Relaxed structures from a DFT study of an O vacancy near the interface of HfO2/SiO2 on Si(001) (model 2)

They can include metastable forms and reference structures, such as a clean host or a free molecule. Learned potentials proposed many of the starting structures, and made any amorphous part.

A periodic cell (H8Hf66O259Si244, charge +1, net moment 1 μB), relaxed in HSE06:
577
Lattice="10.8885 10.8885 0 -10.8885 10.8885 0 -0.2638 -0.329 39.0348" pbc="T T T"
O -2.937 7.983 0.209
O 7.951 7.974 0.203
O 2.729 8.072 0.266
O -8.221 13.462 0.349
O 2.737 18.957 0.27
O 2.67 13.465 0.367
Si 1.643 6.897 0.605
Si -1.869 9.172 0.572
Si 9.016 9.167 0.562
Si 7.352 12.506 0.645
Si 1.646 17.787 0.609
Si -1.922 3.432 0.737
Si -4.053 6.887 0.693
Si 6.836 6.874 0.681
Si 3.837 9.187 0.746
Si -9.315 12.317 0.737
Si -3.532 12.511 0.658
Si -1.917 14.323 0.747
Si -7.047 9.188 0.75
Si 1.58 12.316 0.752
Si -7.134 14.592 0.793
Si 3.751 14.599 0.809
Si -0.118 18.91 1.748
Si -0.116 8.02 1.751
Si -2.865 5.236 1.917
Si -5.425 13.402 1.867
Si 5.467 13.402 1.865
Si -2.865 16.125 1.922
Si -0.118 2.53 1.967
Si -8.224 10.727 2.041
Si 2.669 10.722 2.05
Si 8.089 10.751 2.044
Si -0.116 13.419 1.976
Si 2.622 5.307 2.058
Si -5.526 8.034 2.095
Si 5.361 8.026 2.082
Si -2.798 10.754 2.054
Si 2.618 16.2 2.071
Si -1.427 6.63 3.204
Si -1.427 17.52 3.204
Si 1.21 3.941 3.339
Si 1.214 9.338 3.268
Si -6.798 12.083 3.313
Si 4.095 12.084 3.315
Si -4.199 14.802 3.327
Si 1.209 14.831 3.348
Si 6.692 14.802 3.326
Si 1.213 20.229 3.264
Si 4.019 6.622 3.402
Si -4.192 9.431 3.408
Si 6.695 9.426 3.397
Si -1.37 12.031 3.397
Si 9.517 12.029 3.389
Si 4.019 17.514 3.409
Si -2.776 7.994 4.632
Si -8.225 13.458 4.632
Si 2.666 13.457 4.635
Si -2.777 18.884 4.629
Si -0.126 5.307 4.68
Si 2.6 8.005 4.662
Si -0.049 10.671 4.735
Si -2.795 13.438 4.663
Si 8.095 13.437 4.66
Si -5.528 16.135 4.731
Si 5.362 16.135 4.731
Si -0.128 16.198 4.683
Si 2.598 18.897 4.663
Si -0.051 21.561 4.731
Si 5.348 10.746 4.764
Si -5.544 10.75 4.768
Si -1.461 3.921 6.034
Si -4.143 6.637 6.018
Si 1.262 6.642 6.033
Si 3.959 9.355 6.048
Si -9.563 12.075 6.015
Si 1.327 12.075 6.017
Si -1.463 14.811 6.037
Si -4.143 17.526 6.016
Si 1.262 17.533 6.034
Si -1.442 9.33 6.058
Si -6.931 9.357 6.051
Si -4.149 12.107 6.064
Si 6.741 12.105 6.061
Si -6.903 14.794 6.067
Si 3.987 14.794 6.068
Si -1.443 20.22 6.055
Si -0.061 2.548 7.359
Si -2.81 5.28 7.401
Si 2.623 5.287 7.4
Si -5.537 7.983 7.373
Si -0.08 7.981 7.418
Si 5.352 7.984 7.372
Si -8.256 10.723 7.422
Si -2.807 10.716 7.4
Si 2.635 10.722 7.421
Si 8.083 10.716 7.4
Si -0.061 13.437 7.359
Si -5.511 13.455 7.422
Si 5.379 13.453 7.421
Si -2.812 16.171 7.402
Si 2.623 16.176 7.399
Si -0.081 18.872 7.417
Si 1.272 3.913 8.744
Si -4.175 9.336 8.737
Si 6.714 9.337 8.737
Si -6.87 12.075 8.749
Si -1.429 12.088 8.732
Si 4.02 12.074 8.748
Si 9.459 12.088 8.733
Si 1.273 14.802 8.743
Si -1.449 6.624 8.761
Si 3.993 6.641 8.764
Si 1.27 9.353 8.773
Si -4.157 14.827 8.785
Si 6.733 14.825 8.784
Si -1.448 17.514 8.761
Si 3.993 17.529 8.765
Si 1.268 20.242 8.774
Si -0.103 5.255 10.11
Si -2.814 7.983 10.113
Si 2.641 8.008 10.146
Si -5.524 10.697 10.091
Si -0.129 10.691 10.105
Si 5.365 10.698 10.091
Si -8.225 13.451 10.08
Si -2.747 13.475 10.118
Si 2.663 13.451 10.079
Si 8.141 13.474 10.12
Si -0.103 16.144 10.109
Si -5.535 16.178 10.136
Si 5.355 16.176 10.136
Si -2.812 18.873 10.111
Si 2.64 18.896 10.146
Si -0.13 21.581 10.106
Si -9.621 12.077 11.362
Si -4.123 12.062 11.379
Si 1.268 12.076 11.361
Si 6.765 12.062 11.382
Si -4.159 6.638 11.496
Si 1.232 6.623 11.452
Si -1.49 9.339 11.504
Si -6.867 9.374 11.504
Si 4.023 9.376 11.504
Si -6.873 14.787 11.481
Si 4.016 14.787 11.481
Si -4.157 17.529 11.494
Si 1.232 17.512 11.454
Si -1.49 20.229 11.506
Si -1.412 3.941 11.559
Si -1.412 14.83 11.557
Si 0.026 2.517 12.81
Si 2.604 5.272 12.784
Si -2.855 10.745 12.835
Si 8.033 10.745 12.838
Si -8.302 10.773 12.757
Si 2.587 10.775 12.758
Si -5.439 13.384 12.756
Si 0.025 13.404 12.808
Si 5.448 13.384 12.758
Si 2.604 16.16 12.786
Si -2.838 5.296 12.922
Si -0.145 7.943 12.853
Si -5.469 8.031 12.868
Si 5.425 8.036 12.867
Si -2.837 16.186 12.92
Si -0.146 18.833 12.854
Si -1.394 1.181 14.11
Si 4.009 6.624 14.084
Si 1.262 9.359 14.084
Si -6.914 12.138 14.079
Si -1.395 12.07 14.11
Si 3.973 12.138 14.083
Si 4.003 17.51 14.094
Si 1.262 20.248 14.087
Si 1.382 3.847 14.229
Si -4.153 14.701 14.23
Si 1.381 14.733 14.226
Si 6.734 14.7 14.231
Si -4.223 9.479 14.309
Si 6.665 9.482 14.318
Si -1.541 17.579 14.35
Si -1.539 6.688 14.351
Si -5.924 15.783 15.304
Si 4.963 15.778 15.31
Si -0.344 4.928 15.379
Si -8.081 8.171 15.365
Si 2.812 8.169 15.354
Si -0.236 10.536 15.43
Si -7.489 14 15.414
Si 3.393 13.997 15.421
Si -0.345 15.819 15.369
Si -0.236 21.425 15.431
Si -2.503 2.66 15.537
Si -6.009 10.539 15.529
Si 4.875 10.541 15.537
Si -2.502 13.551 15.538
Si -2.603 8.463 15.683
Si 8.286 8.463 15.691
O -1.459 3.857 15.904
O -7.015 9.298 15.894
O 3.872 9.295 15.894
O -1.457 14.749 15.902
O -1.356 9.469 16.005
O -1.354 20.357 16.009
O 2.099 7.461 16.634
H -10.474 11.172 16.611
H 0.414 11.17 16.61
H 5.269 5.247 16.72
O 0.435 5.347 16.728
H 5.269 16.13 16.726
O 0.44 16.245 16.711
O 2.089 18.369 16.654
O -2.829 12.788 16.945
O 8.055 12.779 16.939
O -5.824 11.282 16.98
O 5.049 11.281 16.992
O -7.086 13.593 16.985
O 3.786 13.588 16.995
O -3.318 8.325 17.175
O 7.576 8.322 17.186
Si 1.19 6.487 17.518
Si 1.184 17.376 17.523
Si -6.234 12.565 17.893
Si 4.647 12.567 17.905
O 0.033 7.383 18.199
O 0.019 18.249 18.22
Si -3.275 12.347 18.436
Si 7.609 12.344 18.432
O -3.3 10.709 18.513
O 7.58 10.707 18.518
O 2.118 16.528 18.549
O 2.125 5.653 18.555
Si -3.308 9.098 18.602
Si 7.582 9.096 18.614
O -4.801 12.941 18.598
O 6.087 12.947 18.594
O -6.979 7.408 19.101
O 3.885 7.454 19.112
O -7.294 12.365 19.136
O 3.604 12.383 19.166
O -2.01 8.579 19.439
O -6.746 9.941 19.41
O 4.178 9.973 19.445
O -2.243 2.03 19.547
O -4.563 8.539 19.502
O 6.33 8.534 19.517
O -2.005 19.479 19.452
Si -0.539 7.904 19.596
O -2.241 12.919 19.556
Si -0.545 18.787 19.613
Si 3.065 6.201 19.727
Si 3.064 17.063 19.722
Si -6.133 8.535 19.883
Si 4.763 8.551 19.906
Si -7.261 11.211 20.231
O 4.169 5.183 20.278
O 0.565 8.78 20.317
Si 3.642 11.232 20.265
O 4.149 16.025 20.276
O 0.568 19.662 20.321
O -0.915 6.59 20.544
O -0.408 3.787 20.587
O -0.412 14.688 20.591
O -0.922 17.488 20.58
Si -1.238 2.385 20.799
O -4.133 5.792 20.755
Si -1.239 13.285 20.809
O -4.115 16.698 20.801
O 2.016 6.578 20.937
O 2.021 17.457 20.932
O -0.163 1.135 20.989
O -8.667 10.769 20.958
O 2.226 10.778 20.97
O -0.155 12.043 21.006
Si -5.481 16.014 21.31
Si 5.406 15.985 21.287
O -6.632 8.368 21.439
O 4.265 8.374 21.461
O -6.316 11.565 21.48
O 4.569 11.58 21.53
Hf -2.641 6.716 21.642
Hf 1.95 8.522 21.736
O -3.905 10.478 21.728
O 5.575 14.443 21.693
O -5.329 14.464 21.693
Hf -2.628 17.61 21.704
Hf 1.959 19.402 21.733
Hf 0.236 5.25 21.813
O 6.972 10.481 21.793
Hf 0.25 16.133 21.827
Si -9.881 11.43 21.92
Si 1.013 11.442 21.934
O -2.097 2.435 22.185
O -1.798 8.65 22.238
O -2.1 13.341 22.193
O -1.794 19.553 22.286
Si -5.203 11.113 22.511
O -4.071 7.952 22.627
Si 5.671 11.118 22.571
O 6.82 7.957 22.681
Si -3.207 9.356 22.675
Si 7.685 9.359 22.729
O -10.207 10.021 22.71
O 0.671 10.026 22.704
O -1.719 5.455 22.761
O -5.807 5.742 22.806
O 5.072 5.761 22.826
O -1.693 16.336 22.805
O 1.637 1.598 22.921
O 1.652 12.48 22.947
O 0.563 7.371 22.999
O 0.579 18.253 23.001
O -0.013 3.764 23.102
O 0.008 14.629 23.102
O 2.039 5.032 23.152
O 2.048 15.915 23.158
O -7.961 8.192 23.539
O 2.914 8.194 23.545
O -4.817 12.383 23.454
O 6.06 12.389 23.516
Hf -5.962 7.722 23.622
Hf 4.915 7.728 23.649
Hf -5.489 14.418 23.624
Hf 5.394 14.451 23.627
O -5.492 9.986 23.674
O 5.369 9.993 23.734
Hf -1.782 3.333 23.911
Hf -1.768 14.241 23.921
Hf -0.551 8.868 24.013
Hf 1.616 3.194 24.126
O -2.776 10.038 24.078
O 8.088 10.032 24.145
Hf 1.633 14.086 24.147
Hf -0.501 19.745 24.051
O -3.694 3.994 24.289
O -7.211 13.694 24.324
O 3.699 13.69 24.349
O -3.694 14.886 24.28
Hf 1.962 6.564 24.477
Hf 1.97 17.457 24.486
O -1.944 7.724 24.992
O -1.917 18.605 25.005
O -0.127 2.425 25.213
O 3.825 6.57 25.204
Hf -4.203 11.28 25.217
O -0.108 13.319 25.244
O 3.834 17.439 25.181
O -4.74 7.523 25.29
O 6.148 7.527 25.337
Hf 6.693 11.295 25.267
O -2.616 12.764 25.269
O 8.269 12.75 25.267
O 0.651 5.259 25.392
O 0.026 10.263 25.403
O 0.673 16.125 25.404
O 0.07 21.145 25.438
O 0.643 7.847 25.635
O 0.673 18.728 25.64
O -1.784 4.49 25.914
O -5.675 15.254 25.884
O 5.226 15.252 25.893
O -1.785 15.377 25.921
O 2.045 3.35 26.146
Hf -0.928 6.348 26.14
O -5.062 12.845 26.123
O 5.869 12.843 26.24
O 2.077 14.243 26.167
Hf -0.898 17.22 26.15
Hf -1.077 0.844 26.285
Hf -1.087 11.742 26.294
Hf -3.701 3.63 26.402
O -5.172 10.032 26.436
Hf -6.978 13.597 26.431
Hf -3.713 14.483 26.383
Hf -3.39 8.571 26.452
Hf 7.533 8.557 26.472
O 5.753 10.027 26.518
O -2.684 10.503 26.539
Hf 3.938 13.612 26.464
O 8.219 10.495 26.59
Hf -5.713 6.295 26.762
Hf 5.2 6.275 26.768
Hf 0.228 3.721 27.028
Hf 1.122 9.389 27.087
Hf 0.264 14.586 27.057
Hf -9.692 9.449 27.163
O -7.577 11.8 27.193
O 3.355 11.809 27.231
O -7.812 8.754 27.291
O 3.024 8.799 27.276
O -4.019 5.278 27.52
O -1.882 7.619 27.491
O -4.023 16.11 27.536
O -1.878 18.466 27.492
O -1.159 2.333 27.673
O -1.121 13.214 27.71
O 0.047 0.064 27.89
O -0.193 5.564 27.884
O -4.623 7.78 27.851
O 6.336 7.785 27.933
O 0.042 10.899 27.876
O -0.183 16.425 27.91
Hf -6.389 10.103 28.122
Hf 4.428 10.114 28.069
O 3.837 6.175 28.231
O 3.818 17.02 28.24
O -3.634 13.658 28.287
O 7.319 13.795 28.339
O -7.061 14.288 28.342
O 3.883 14.277 28.383
O 1.099 2.686 28.524
O 0.791 8.063 28.538
O 1.18 13.51 28.517
O 0.752 18.95 28.516
O -4.436 10.092 29.087
O -8.531 10.269 29.196
Hf -8.074 12.603 29.153
Hf 2.889 12.597 29.22
Hf 2.728 18.525 29.243
Hf -0.957 7.176 29.314
Hf 2.761 7.658 29.258
O 2.459 10.334 29.28
O -6.244 11.744 29.349
O 4.795 11.679 29.333
Hf -0.986 18.031 29.314
Hf -0.428 1.383 29.439
Hf -3.714 4.587 29.542
O 8.553 11.563 29.538
Hf -0.37 12.236 29.459
Hf -3.713 15.324 29.514
O -6.47 8.601 29.64
O 4.501 8.633 29.606
O -2.26 11.617 29.643
Hf -4.265 12.137 29.564
Hf 6.66 12.329 29.58
O -2.016 5.52 29.782
O -2.072 16.388 29.786
Hf -4.513 8.142 29.904
Hf 4.082 4.637 30.01
O 5.878 5.922 29.988
O -5.011 6.044 29.997
Hf 6.354 7.919 30.005
Hf 4.1 15.583 30.026
O -2.366 8.426 30.102
O 8.438 8.393 30.087
O -5.216 14.037 30.26
O 5.693 14.102 30.285
O 2.707 5.989 30.485
O -9.494 12.143 30.521
O 2.676 16.865 30.496
O 1.438 12.158 30.563
O 2.885 3.165 30.823
O -0.371 10.433 30.804
O 10.454 10.457 30.782
O 2.931 14.064 30.858
O -0.448 2.869 31.034
O -0.138 6.491 31.012
O -0.409 13.754 31.022
O -0.176 17.352 31.011
O 1.856 19.121 31.046
O 1.93 8.248 31.07
Hf -9.285 10.201 31.191
Hf 1.656 10.217 31.23
Hf 8.477 10.325 31.243
Hf -2.357 10.302 31.269
O -3.034 3.87 31.374
O -3.027 14.666 31.351
O -3.857 11.974 31.502
O 7.103 12.066 31.499
Hf -1.176 4.765 31.583
O 6.689 9.275 31.624
Hf -1.197 15.617 31.571
O -4.125 9.209 31.688
Hf 1.33 2.713 32.027
Hf 1.355 13.617 32.048
O -7.539 10.438 32.051
O 3.405 10.494 32.066
O -5.955 15.571 32.126
Hf 1.581 6.554 32.241
O 4.955 15.612 32.159
Hf 1.551 17.434 32.242
Hf -4.723 13.727 32.325
O 5.499 7.365 32.432
Hf 6.195 13.799 32.369
O 0.819 4.605 32.457
O 0.795 15.491 32.469
O -5.479 7.408 32.585
O -9.789 11.622 32.923
O 1.133 11.627 32.949
O -6.151 12.477 32.912
O 4.847 12.466 32.971
Si 4.795 5.994 33.092
Si -4.708 8.734 33.137
Si 6.179 8.727 33.081
Si -6.135 6.011 33.16
O -2.03 10.352 33.235
O 8.817 10.352 33.213
O -1.863 5.417 33.29
O 3.253 6.32 33.299
Si -6.71 11.027 33.294
Si 4.226 11.037 33.328
O -1.889 16.257 33.279
O 3.19 17.146 33.329
O 0.63 7.628 33.593
O 0.603 18.521 33.585
O 5.237 9.834 33.769
O -5.632 9.9 33.756
O 7.406 8.419 34.092
O -3.484 8.444 34.161
O -4.298 14.243 34.165
O 6.63 14.272 34.211
O 1.557 2.624 34.379
O 5.668 5.806 34.421
Si -9.239 11.818 34.436
O 1.586 13.522 34.395
O -5.285 5.787 34.501
Si 1.684 11.829 34.459
Si -2.332 9.541 34.606
Si 8.534 9.53 34.58
O -7.749 11.253 34.555
O 3.18 11.277 34.58
Si -1.639 16.043 34.849
Si -1.633 5.187 34.861
O -0.705 3.845 35.005
O -0.693 14.715 35.006
Si 0.072 7.669 35.094
Si 0.048 18.549 35.086
Si -4.469 4.597 35.233
O -0.954 8.919 35.205
Si -4.475 15.468 35.18
O -0.982 19.798 35.19
Si 0.788 3.579 35.539
O -0.816 6.391 35.517
Si 0.8 14.469 35.549
O -0.841 17.267 35.496
O -10.137 11.288 35.649
O -2.997 5.064 35.703
O 0.783 11.296 35.667
O -3.003 15.894 35.687
O 1.632 4.908 35.772
O -2.98 10.387 35.839
O 7.875 10.356 35.823
O 1.628 15.805 35.775
O 1.359 7.557 36.106
O 1.333 18.443 36.102
O -5.416 15.191 36.453
O 5.508 15.177 36.521
Si 1.931 6.177 36.763
Si 1.928 17.073 36.762
O 0.705 2.665 36.862
O 0.727 13.561 36.877
O 3.544 17.07 36.947
Si 0.213 1.124 37.008
O 3.544 6.179 36.955
Si 0.237 12.02 37.025
O -1.385 1.054 37.074
O -1.36 11.958 37.101
Si 8.331 10.843 37.299
Si -2.536 10.861 37.318
Si 4.689 5.185 37.551
Si 4.684 16.084 37.572
O -3.76 11.564 38.134
O 7.114 11.552 38.123
O 1.135 5.901 38.159
O -1.898 9.638 38.191
O 8.977 9.627 38.175
O 1.138 16.795 38.161
O -10.052 11.354 38.331
O 0.859 11.352 38.344
H -1.809 3.489 38.387
O 5.768 6.045 38.389
O -5.141 6.074 38.408
H -1.806 14.379 38.396
O 3.97 4.084 38.461
O 3.946 14.996 38.479
H -6.68 9.45 38.576
H 4.2 9.453 38.572
